{"formula": "GaN(10−10)/Ag(001) interface", "xc": "r2SCAN+rVV10", "interface spacing [Å]": 2.20}
{"formula": "SiB3(110) (Imma) on a Ca4P2O(110) (I4/mmm) substrate", "xc": "r2SCAN+rVV10 with HSE06 band edges", "barrier height for holes going from SiB3 to Ca4P2O [eV]": -0.49, "barrier height for electrons going from Ca4P2O to SiB3 [eV]": -0.34}
{"formula": "Zn3W on a ZrO2 substrate", "xc": "r2SCAN with HSE06 band edges", "remark": "a learned potential made the glass; doubtful", "hole Schottky barrier [eV]": 4.018}
{"formula": "4H-SiC with a Ba0.6Al0.4O1.2 overlayer", "xc": "r2SCAN with hybrid band edges", "remark": "a learned potential made the glass; this method failed a lab check: barrier for electrons", "barrier height for electrons going from 4H-SiC to Ba0.6Al0.4O1.2 [eV]": 0.376}
{"formula": "LaRu2(100) (Fd-3m) covered by BaMoO3(100) (Pm-3m)", "xc": "r2SCAN+rVV10", "work of interfacial separation [J m⁻²]": 2.68, "minimum interfacial distance [Å]": 2.07, "interfacial contact potential [eV]": -0.71}
{"formula": "PtAl2/InGaP2(001) Schottky contact", "xc": "r2SCAN", "areal energy density of the interface [J m⁻²]": 0.81}
{"formula": "Nb2O5(100) (C2/c) covered by Te2O5(001) (P21)", "xc": "r2SCAN+rVV10", "work of interfacial separation [J m⁻²]": 1.12, "minimum interfacial distance [Å]": 2.04, "interface dipole Δ [eV]": -0.17}
{"formula": "AlAs0.5625Sb0.4375/GaAs0.25Sb0.75 on InP(001)", "xc": "HSE06 with spin–orbit coupling", "barrier height for electrons going from AlAs0.5625Sb0.4375 to GaAs0.25Sb0.75 [eV]": -0.155, "barrier height for holes going from AlAs0.5625Sb0.4375 to GaAs0.25Sb0.75 [eV]": -0.764, "calculated energy gap of AlAs0.5625Sb0.4375 [eV]": 1.553, "calculated energy gap of GaAs0.25Sb0.75 [eV]": 0.634}
{"formula": "HfRu on c-BN(001)", "xc": "r2SCAN", "areal energy density of the interface [J m⁻²]": 2.88}
{"formula": "TiC/GaP(100) Schottky contact", "xc": "r2SCAN", "areal energy density of the interface [J m⁻²]": 0.42}
{"formula": "amorphous Si0.8Sm0.2O1.9 on GaN", "xc": "dielectric-dependent PBE0", "remark": "a learned potential made the glass; 4f levels left out", "calculated forbidden gap width of the dielectric [eV]": 8.192}
{"formula": "Pd(111) (Fm-3m) covered by ZrW2(111) (Fd-3m)", "xc": "r2SCAN+rVV10", "work of interfacial separation [J m⁻²]": 5.68, "minimum interfacial distance [Å]": 2.64, "interfacial contact potential [eV]": -0.39}